Simulation summary

tetragonal CS2 in P42/mnm, no. 136 / r2SCAN+rVV10 (remark: doubtful) / electron effective mass: 1.13 m₀
monoclinic Cu2SiSe3 in P21/c, no. 14, (001) plane strained biaxially by +1.5% / DFT (PBEsol) / electron effective mass: 0.12 m₀
orthorhombic Rb4AuI2Cl in Imma, no. 74 / r2SCAN meta-GGA (remark: doubtful) / electron effective mass: 0.74 m₀
CuH in P63mc / PBEsol+D3 / electron effective mass: 0.42 m₀
hexagonal NaZnP in P-6m2, no. 187 / optB88-vdW / electron effective mass: 0.39 m₀
InSiTe3, 2D form, -1.5% in-plane biaxial strain / TASK / electron effective mass: 0.38 m₀
HgGaBr4 in P-1 / PBEsol+D3(BJ) / electron effective mass: 0.94 m₀
monoclinic C2MgN2Se2 in P21/c, no. 14 / HSE06+D3(BJ) / electron effective mass: 1.18 m₀
M'-type LuTaO4 / DFT (PBEsol) / electron effective mass: 1.85 m₀
tetragonal PbGeSi4N8 in I-4, no. 82 / GFN1-xTB (tight binding) / electron effective mass: 0.85 m₀
tetragonal ZrSnSe2S2 in P-4, no. 81, at p = 3 GPa / r2SCAN meta-GGA / electron effective mass: 0.57 m₀
triclinic C6H16O14 in P-1, no. 2, (001) plane strained biaxially by -1% / rVV10 / electron effective mass: 0.67 m₀
Al5PSb4 in I-4, at 4.5 GPa / DFT (PBEsol) (remark: doubtful) / electron effective mass: 0.31 m₀
triclinic C10H4Cl2N2S in P-1, no. 2, at p = 1.5 GPa / DFT-LDA (remark: doubtful) / electron effective mass: 2.28 m₀
Si2H4O2SSe in Pc, at 3 GPa / DFT-LDA (remark: doubtful: the k-points may have missed a band edge, or a crossing of bands) / electron effective mass: 1.01 m₀
tellurite (TeO2), at p = 8 GPa / r2SCAN+D3(BJ) (remark: doubtful: it relaxed to a cell whose proportions differ from the given one's by over 8%) / electron effective mass: 0.43 m₀
tetragonal Tl2NbO3F in I4mm, no. 107, ε_[100] = -1.5%, uniaxial / r2SCAN meta-GGA (remark: doubtful) / electron effective mass: 0.48 m₀
orthorhombic Si2H6O2S in Cmcm, no. 63 / r2SCAN+D3(BJ) (remark: doubtful: two programs disagree under rVV10) / electron effective mass: 1.01 m₀
monoclinic Ga2AlB2As5 in Cm, no. 8, (010) plane strained biaxially by +1% / AK13 / electron effective mass: 0.28 m₀
C3H5AuClN in P21/m / HSE06+D3(BJ) (remark: doubtful) / electron effective mass: 2.34 m₀
BaLa2Nb2O9 in I4/mmm / r2SCAN meta-GGA / electron effective mass: 0.46 m₀
orthorhombic ordered Ba0.75Sr0.25NiO2 in Imm2, no. 44, ε_[001] = -0.5%, uniaxial / r2SCAN meta-GGA (remark: doubtful) / electron effective mass: 5.67 m₀
triclinic C5H4N2O3S2 in P-1, no. 2, (001) plane strained biaxially by -3.6% / rVV10 / electron effective mass: 2.60 m₀
cubic CH4 in I-43m, no. 217 / HSE06+D3 / electron effective mass: 0.65 m₀
monoclinic Cs2BiSbO4 in C2, no. 5 / r2SCAN meta-GGA / electron effective mass: 0.96 m₀
orthorhombic PtGeO in Pca21, no. 29 / DFT (PBEsol) / electron effective mass: 0.28 m₀
rhombohedral ordered Sc0.25Al0.75N in R3m, no. 160, (11-20) plane strained biaxially by -1.5% / AK13 / electron effective mass: 1.77 m₀
orthorhombic ZnGaNO in Pca21, no. 29, +3% axial strain along [100] at fixed cross-section / r2SCAN meta-GGA / electron effective mass: 0.17 m₀
monoclinic Nb2PbO6 in C2/c, no. 15 / DFT (PBEsol) / electron effective mass: 1.71 m₀
hexagonal BaCaNH in P63mc, no. 186, ε_[0001] = +2.4%, uniaxial / vdW-DF-cx / electron effective mass: 3.15 m₀
orthorhombic Li2CdSiS2Se2 in Fmm2, no. 42 / HSE06 hybrid DFT / electron effective mass: 0.24 m₀
orthorhombic Ag3PS4 in Pmn21, no. 31, shear strain of +6.75% between the [001] and [010] directions / r2SCAN meta-GGA / electron effective mass: 0.24 m₀